Computed values

Si<sub>2</sub>GeSn (No. 8) was studied in DFT-PBEsol, where its shortest distance from Si to its first shell of neighbours equals 2.334 Å and its longest distance from Si to its first shell of neighbours equals 2.595 Å. An isolated sheet of SnGeSe<sub>4</sub> (+1.2% biaxial strain in its plane) was studied in DFT-PBEsol, where its ionization potential equals 5.86 eV. Within DFT-PBE, BaCa<sub>2</sub>Ti<sub>3</sub>O<sub>9</sub> (No. 65) (+1.5% biaxial strain in the (100) plane) is found to have a calculated smallest direct gap of 1.938 eV. Within DFT-PBEsol, In<sub>8</sub>GeSiO<sub>16</sub> (No. 2) (at 2 GPa) is found to have a volume of 12.8 Å³/atom. Within DFT-PBE, WMo (No. 65) (+2% biaxial strain in the (001) plane, other dimensions held) is found to have a mean distance to the nearest neighbour of 2.762 Å, a shortest distance from Mo to its first shell of neighbours of 2.756 Å and a longest distance from Mo to its first shell of neighbours of 2.805 Å. Within DFT-PBE, Ge<sub>3</sub>Si<sub>3</sub>N<sub>8</sub> (No. 6) (+0.75% biaxial strain in the (100) plane) is found to have a longest distance from Ge to its first shell of neighbours of 1.876 Å and a strain normal to the (100) plane of -0.597 %. Within DFT-PBEsol, an isolated sheet of Sb<sub>2</sub>Se<sub>3</sub> is found to have a lattice constant a of 3.971 Å, a lattice constant b of 9.944 Å, a mean distance to the nearest neighbour of 2.692 Å, a height between the outermost atoms of 6.027 Å, a shortest distance from Sb to its first shell of neighbours of 2.617 Å and a longest distance from Sb to its first shell of neighbours of 2.986 Å. Within PET-OMat-S (machine-learned potential), HfNbO4 (P-4m2) (at 6 GPa) is found to have a volume of 10.7 Å³/atom. PtSi (No. 186) was studied in DFT-PBE, where its density equals 9.417 g/cm³, its mean distance to the nearest neighbour equals 2.344 Å, its lattice constant a equals 3.634 Å, its lattice constant c equals 6.882 Å and its shortest distance from Pt to another atom equals 2.344 Å. Experimentally, PtSi (orthorhombic, Pnma) has a density of 12.4 g/cm³ (298 K). Al<sub>4</sub>NP<sub>2</sub>As (No. 160) was studied in DFT-PBE, where its volume equals 18.8 Å³/atom. Within DFT-PBEsol, LaAu (No. 221) is found to have a formation energy of -0.74 eV/atom. wurtzite GaAs (No. 186) was studied in LAK, where its elastic Debye temperature equals 350.0 K. As measured, GaAs (F-43m) has a Debye temperature of 360 K (300 K). Within GW (G0W0 from PBE), Si<sub>3</sub>Sn (No. 115) (-0.8% biaxial strain in the (001) plane) is found to have a calculated smallest direct gap of 0.944 eV. Mg<sub>5</sub>Cd<sub>3</sub>S<sub>8</sub> (No. 111) was studied in PET-MAD-S 1.6 (machine-learned potential), where its bulk modulus equals 59 GPa. Co2AgCu3 (Pm) was studied in MACE-MPA-0 (machine-learned potential), where its bulk modulus equals 135 GPa. chrysoberyl (BeAl<sub>2</sub>O<sub>4</sub>) (+2.25% shear strain between [001] and [100]) was studied in DFT-PBE, where its hole mass (harmonic mean over directions) equals 1.139 m_e, its energy relative to the unstrained cell equals 1.833 meV/atom and its shear stress equals 3.113 GPa. Within DFT-PBEsol, post-perovskite CaIrO<sub>3</sub> is found to have a formation energy of -1.77 eV/atom. Within DFT-PBEsol, Ca2RuSnO6 (P4/mmm, #123) (same cell size and shape as Pb2RuSnO6) is found to have a magnetic moment of 0.20 μB/atom. An isolated sheet of As<sub>2</sub>Se<sub>3</sub> (-1.6% uniaxial strain along a shortest lattice vector) was studied in PET-MAD-S 1.6 (machine-learned potential) (remark: doubtful: it relaxed to a cell whose proportions differ from the given one's by over 8%), where its energy relative to the unstrained cell equals 0.314 meV/atom and its uniaxial stress, positive in tension equals -0.120 N/m. Within MEAM (force field), Fe<sub>3</sub>Co (No. 65) (+1.5% uniaxial strain along [001], other dimensions held) is found to have an energy relative to the unstrained cell of 2.744 meV/atom and a uniaxial stress, positive in tension of 4.973 GPa. Zr<sub>3</sub>Mn<sub>3</sub>Bi<sub>2</sub> (No. 155) was studied in DFT-PBE, where its density equals 8.945 g/cm³, its mean distance to the nearest neighbour equals 2.786 Å, its lattice constant a equals 7.864 Å, its lattice constant c equals 8.905 Å and its mean distance from the Mn site to its 14 nearest neighbours equals 3.205 Å. An isolated sheet of Sb<sub>2</sub>S<sub>3</sub> (-0.8% uniaxial strain along a shortest lattice vector) was studied in PBE+D4, where its energy relative to the unstrained cell equals 0.400 meV/atom and its uniaxial stress, positive in tension equals -0.616 N/m. HfPbO<sub>4</sub> (No. 65) was studied in MACE-MPA-0 (machine-learned potential), where its volume equals 13.7 Å³/atom. Within PW91, rock-salt TiN (No. 225) (-2% uniaxial strain along [001]) (remark: without LO-TO splitting) is found to have a highest zone-center phonon of 565 cm-1.